DFT results

At the transition-state theory on r2SCAN+rVV10 (no better than guessing on published processes) level, the initial uptake of MoO2Br2 after the inhibitor aniline (100 Pa; a full layer wherever it stays) on bare Mo(110) against amorphous Si₃N₄ having 4.3 NH₂ and 4.3 NH sites per nm² (precursor gas at 10 Pa) (remark: this method missed its lab check on sticking probabilities; first steps on ideal surfaces, not a film's selectivity; one patch of a glass that a learned potential made; the slab has a lower form; this approach missed its lab check on selectivity) shows a base-10 logarithm of the uptake rate on Mo(110) relative to Si₃N₄ at 250 °C of -10.8, a base-10 logarithm of the uptake rate on Mo(110) relative to Si₃N₄ at 400 °C of -9.5 and a base-10 logarithm of the uptake rate on Mo(110) relative to Si₃N₄ at 550 °C of -8.5.